europium hydride chloride (No. 129) / r2SCAN meta-GGA / total magnetic moment per atom: 2.33 μB/atom
Cd4SSe2Te (No. 115) / GGA-PBEsol / a-axis lattice constant: 4.347 angstrom / cell parameter along the c axis: 12.16 angstrom / crystal density: 5.546 g/cm^3 / average nearest-neighbor distance ⟨dNN⟩: 2.627 angstrom